{"formula": "rhombohedral potassium niobate", "case": "[11-20], [1-100] shear strain component = +4.5%", "xc": "HSE06", "computed min. direct gap [eV]": 4.572, "energy difference ΔE with respect to the unstrained lattice [meV atom⁻¹]": 6.158, "shearing stress (τ) [GPa]": 3.279}